Computed values

* rhombohedral AlF3, Hf on the Al site (HfAl): HSE06 (remark: this charge state isn't settled) d_min(Hf–F), q = +1 1.97 angstrom, Hf displacement from the ideal lattice site, charge state +1 0.00 angstrom, d_min(Hf–F), q = 0 2.03 angstrom, Hf displacement from the ideal lattice site, charge state 0 0.00 angstrom, d_min(Hf–F), q = -1 1.94 angstrom, Hf displacement from the ideal lattice site, charge state -1 0.57 angstrom